| formula | system | method | remark | result |
|---|---|---|---|---|
| substrate-free ZrO2 film with a thickness of 6 cation layers, cut parallel to the (001) plane of the polar Pca21 crystal | polar axis along c, under +1.5% biaxial strain, 1 OH⁻ adsorbed on the positive surface and 1 H⁺ on the negative surface per 27 Å² cell | one-shot HSE06 on r2SCAN+rVV10 orbitals and geometries | not checked against measurements | surface energy γ (mean of both faces, relative to the equally strained crystal and free H2O at 0 K) 1.16 J/m2; energy relative to the bulk monoclinic (P21/c) phase without strain and free H2O at 0 K 419.5 meV per cation; ΔE_bulk of the parent crystal at the same strain vs. the strain-free m-phase (P21/c) 86.5 meV per cation |
| gaseous Ga(dmae) | name: (2-dimethylaminoethoxo)gallium | CCSD(T)//ωB97X-D3(BJ) | not checked against measurements | vertical ionisation energy (VIE) 7.99 eV; IP_ad 7.54 eV |
| interstitial K in amorphous Na2Si2O5 | EF − E_VBM = Eg/2 | PBEsol on r2SCAN geometries | not checked against measurements; a learned potential made the glass | energetically favoured charge state 1 e |
| gaseous [B(SiMe3)3]2 | - | PBE0-D3(BJ) | a species has a lower, rearranged form | minimum B-Si distance from the central atom to a ligand 2.010 angstrom; longest B–Si coordination distance at the B center 2.025 angstrom; IAO atomic charge at the B centre -0.65 e; net atomic charge of the central boron atom by Bader partitioning -1.72 e; interatomic distance between the two central atoms 4.518 angstrom |
| bare Cu(100) | ordered monolayer of the phosphonic acid C8H19O3P (R-PO(OH)2 → RPO3* + H2, R = octyl), 5.26 molecules per nm², 2 per cell | BEEF-vdW on rev-vdW-DF2 geometries | not checked against measurements | SAM formation energy per molecule vs the unfunctionalized surface and gas-phase precursor (negative if exothermic) -0.10 eV; work function Φ of the uncoated substrate 4.74 eV |
| hydrogenated amorphous silicon nitride (a-SiN:H, 20 at.% H, Si44N62H26 supercell) | reaction Si-H + CH3OH → Si-OCH3 + H2 of one molecule with one Si-H bond, attack at Si bearing 1 H and 3 N, leaving H attached to 1 Si, at one 1.47 Å bond selected for a low-energy TS | r2SCAN+rVV10 | the glass is a bond-switching model | zero-point correction ΔE_ZPE for the intact molecule adjacent to the bond before reaction (vs. isolated molecule and pristine glass) 0.04 eV; zero-point energy (ZPE) contribution to the transition state energy, referenced to the isolated molecule and the empty glass -0.10 eV; change in zero-point energy on reaction, from the free gas and the empty glass to the reacted glass and the free by-product -0.18 eV |
| [Ru(C2H8N2)(H2O)4]²⁺(aq) | octahedral, singlet, ligand bound by 2 amine N; ligand, in any protonation state: ethylenediamine | B3LYP-D4/C-PCM with no outer waters | - | Ru-N(amino) bond length 2.099 angstrom; shortest ruthenium–water bond length 2.147 angstrom; maximum Ru–O(water) bond length 2.195 angstrom |
| clean Si0.25Ge0.75(001)-2×1 | band of the twist of SiH2 bonded to two Si (mixed with the wag of SiH2 bonded to two Si; rock of SiH3 bonded to Si; one mode per cell) at the reacting site after the step Si2H6(g) → Si2H5* + H* (at the two atoms of one dimer (bare Si and bare Si)), simulation cell of 2.5 nm² | r2SCAN+rVV10 | the product may have lower forms | band composition (share of the assigned motion) 39 % |
| single gas-phase pair of neutral Mo and Bi atoms | putative electronic ground state | scalar-relativistic r2SCAN | - | energy spacing of the two most stable electronic configurations identified at an interatomic distance of 1.5 Å 0.18 eV; energy spacing of the two most stable electronic configurations identified at an interatomic distance of 1.6 Å 0.08 eV; energy spacing of the two most stable electronic configurations identified at an interatomic distance of 1.8 Å 0.74 eV |
| clean a-InGaZnO4 | etch step CCl4(g) → CCl3 (on 1 Ga and 1 O) + Cl (on 2 Zn) (CCl4 breaking its C-Cl bond), cell area 1.16 nm² | transition-state theory on rev-vdW-DF2//r2SCAN+rVV10 | not checked against measurements; one patch of a glass that a learned potential made; the saddle may be that of another motion | log10 r (r in s⁻¹ per free site) from the gas phase at 1 Torr, 600 °C 4.0; log10 of the kinetic constant in s⁻¹ for the adsorbed molecule passing over the barrier at 25 °C 6.0; log10 of the kinetic constant in s⁻¹ for the adsorbed molecule passing over the barrier at 250 °C 9.0; log10 of the kinetic constant in s⁻¹ for the adsorbed molecule passing over the barrier at 600 °C 10.6 |
| AlMe3 adsorbed on amorphous Si3N4 with 4.3 NH2 and 4.3 NH per nm² | molecularly adsorbed at 0.86 per nm² | r2SCAN+rVV10 | one small patch, and a learned potential made the glass; the surface is metastable, as it has a lower form | surface deformation energy 0.27 eV; adsorbate strain energy (distortion/interaction analysis) 0.48 eV; interaction energy between the distorted adsorbate and distorted surface -2.40 eV; E_ads,nl (nonlocal dispersion part of the adsorption energy) -0.39 eV |
| TiSi2(131) surface step CH3CH2CH(ad) → CH3CH2C(ad) + H(ad) (Strukturbericht C54, Si/Ti-terminated, cell edges a < b < c) | - | r2SCAN+rVV10//rev-vdW-DF2 | the same calculation in rev-vdW-DF2 missed its lab check | ETS − EIS, with the adsorbed reactant as initial state 0.91 eV |